formula; symmetry; functional; result
rhombohedral O3 Se1 Y3; R-3; DFT-r2SCAN; "1D u_rms(Y) at 0 K 0.035 Å; 1D u_rms(O) at 0 K 0.055 Å; 1D u_rms(Se) at 0 K 0.039 Å"
rock salt LaP; Fm-3m; r²SCAN+rVV10; "1D u_rms(La) at 0 K 0.035 Å; 1D u_rms(P) at 0 K 0.052 Å"